Simulation summary

Within HSE06, a Li atom occupying a Zn lattice site in IGZO [P2/m] (Ga and Zn ordered in rows, charge 0, spin 1/2, about C1 symmetry, nucleus: Li with 4 O at 1.95 to 2.03 Å, part of the defect, 2.03 Å from the atom with the most spin) is found to have a principal ⁷Li hyperfine value (smallest in size) of 2.14 MHz, a principal ⁷Li hyperfine value (middle in size) of -4.94 MHz and a principal ⁷Li hyperfine value (largest in size) of -5.93 MHz.